HSE06 predicts that orthorhombic dicalcium germanide has a computed band gap E$_g$ of 0.74 eV. r2SCAN+rVV10 gives ordered InTe$_{0.5}$S$_{2.5}$ (P1) a rigidity modulus of 10 GPa and a tensile modulus of 27 GPa. r2SCAN+rVV10 gives a (105) slab of Ca$_5$Au$_3$ (I4/mcm) (remark: perhaps lowered by a distortion) a surface energy γ of 0.79 J m-2. r2SCAN+U predicts that MgFeCrO$_4$ (Imma) has a rigidity modulus of 75 GPa and a tensile modulus of 198 GPa. r2SCAN predicts that dolomite-type SrSn(BO3)2 (R-3) has a magnetic moment per atom of 0.00 Bohr magnetons per atom. vdW-DF3-opt2 gives 1T-silicon ditelluride an E$_{form}$ of 0.06 eV/atom. HSE06 with independent particles predicts that Tl$_8$S$_3$Cl$_2$ (C2/m) (wavelength: 1550) has an optical absorption coefficient at 1550 nm (HSE06 bands) of 0 per μm and an ε$_∞$ (HSE06-IPA) of 7.93. r2SCAN predicts that Y$_2$BeO$_4$ (Pnma) has a r2SCAN-calculated ε$_{inf}$ of 3.52.